{"formula": "C10H22Cl2CuN2", "sg": "C2", "xc": "r²SCAN+rVV10", "crystal density [g/cm³]": 1.64}
{"formula": "RuAgO3", "sg": "R-3", "xc": "r2SCAN", "remark": "elastically unstable", "crystal density [g/cm³]": 6.72}
{"formula": "AlPt6Fe5", "sg": "Cmmm", "xc": "r2SCAN", "crystal density [g/cm³]": 14.6}
{"formula": "Ag2AsOF5", "sg": "Imm2", "xc": "r2SCAN", "crystal density [g/cm³]": 4.36}
{"formula": "La2Pt4Ga3Sb", "sg": "P-4m2", "xc": "r2SCAN", "crystal density [g/cm³]": 11.3}
{"formula": "RuGaSr2O6", "sg": "Fm-3m", "xc": "r2SCAN", "crystal density [g/cm³]": 6.18}
{"formula": "Al2Co5SiB2", "sg": "P4/mbm", "xc": "r2SCAN", "crystal density [g/cm³]": 6.78}
{"formula": "Al3Ga2Zr", "sg": "C2/c", "xc": "r2SCAN", "remark": "elastically unstable", "crystal density [g/cm³]": 5.09}
{"formula": "Ti3NbZn4", "sg": "Pmmm", "xc": "r2SCAN", "crystal density [g/cm³]": 6.70}
{"formula": "Y3Ag3Zn2", "sg": "P-62m", "xc": "r2SCAN", "crystal density [g/cm³]": 6.80}
{"formula": "WMnO4", "sg": "C2/c", "xc": "r²SCAN+U", "crystal density [g/cm³]": 7.04, "expt.": "WMnO4 (monoclinic, P2/c): density 7.2 g/cm³ (298 K)"}
{"formula": "Ba2Pd4InSb3", "sg": "P-4m2", "xc": "r2SCAN", "crystal density [g/cm³]": 8.03}
{"formula": "C12H12O4", "sg": "C2/m", "xc": "r²SCAN+rVV10", "crystal density [g/cm³]": 1.52}
{"formula": "CoCu2YRa2O7", "sg": "Pmmm", "xc": "r²SCAN+U", "crystal density [g/cm³]": 7.65, "heat of formation with spin-orbit effects included [eV/atom]": -2.113}
{"formula": "Ba2TeSe4", "sg": "P21/m", "xc": "r²SCAN+rVV10", "crystal density [g/cm³]": 5.34}
{"formula": "SnZrGe2O7", "sg": "C2", "xc": "r2SCAN", "crystal density [g/cm³]": 5.16}
{"formula": "Ta4AlTe8", "sg": "F-43m", "xc": "r²SCAN+rVV10", "crystal density [g/cm³]": 8.49}
{"formula": "HfSe2O8", "sg": "P-3m1", "xc": "r²SCAN+rVV10", "crystal density [g/cm³]": 4.86}
{"formula": "Sr2Zn3Al4Ge", "sg": "P-4m2", "xc": "r2SCAN", "crystal density [g/cm³]": 4.42}
{"formula": "AuRhTi6", "sg": "Pm-3", "xc": "r2SCAN", "crystal density [g/cm³]": 7.54}
{"formula": "Ca2MgFeSi4O12", "sg": "C2", "xc": "r²SCAN+U", "crystal density [g/cm³]": 3.46}
{"formula": "InRh6La12", "sg": "Im-3", "xc": "r2SCAN", "crystal density [g/cm³]": 7.14}
{"formula": "Ba7Pd2In2", "sg": "Cmmm", "xc": "r2SCAN", "remark": "elastically unstable", "crystal density [g/cm³]": 5.00}
{"formula": "Al4Ir3Mn", "sg": "Pmmm", "xc": "r2SCAN", "crystal density [g/cm³]": 11.4}